{"compound": "gaseous SOCl⁻", "system": "triplet, anion of: chlorooxosulfur", "method": "ωB97X-D3(BJ)", "remark": "a ground state's spin is unsure", "r(S-O) [angstrom]": 1.500, "r(S-Cl) [angstrom]": 2.880, "θ_Cl-S-O [deg]": 179}
{"compound": "isolated neutral Mg–Pb atom pair", "system": "most stable electronic state found, E = 0 for the dissociated atoms", "method": "scalar-relativistic Hartree-Fock", "remark": "not checked against measurements; lacks spin-orbit coupling, which matters here", "interaction potential at an internuclear distance of 1.6 Å [eV]": 13.63, "interaction potential at an internuclear distance of 1.8 Å [eV]": 6.775, "interaction potential at an internuclear distance of 2 Å [eV]": 3.119, "interaction potential at an internuclear distance of 2.2 Å [eV]": 1.172, "interaction potential at an internuclear distance of 2.4 Å [eV]": 0.181, "interaction potential at an internuclear distance of 2.6 Å [eV]": -0.273}
{"compound": "polar o-Hf0.5Zr0.5O2 with 6.25% of the cations replaced by Gd and 1.56% of the O sites left vacant as compensation", "system": "ε = -2% (biaxial), (001) film, Hf15Zr15Gd2O63 SQS supercell, uniform P reversal, oxygen moving across the cation planes via a Pbcm structure", "method": "r2SCAN+rVV10", "remark": "4f levels left out", "volume per cation at the transition state [Å^3]": 32.79, "calculated bandgap energy (at the transition state) [eV]": 3.8}
{"compound": "solid Ni(C7H14NS2)2 (C7H14NS2 has SMILES CCCN(CCC)C(=S)[S-])", "system": "molecular crystal, sp. gr. P-1, Z_prim = 2, one ordered configuration of the disordered crystal", "method": "rev-vdW-DF2", "remark": "this method missed its lab check on differences between like compounds; probably too high, as the crystal has no thermal expansion or disorder; a very soft mode may overstate the entropy and pressure", "ΔS_sub(298 K, 1 bar) [J/(mol K)]": 292}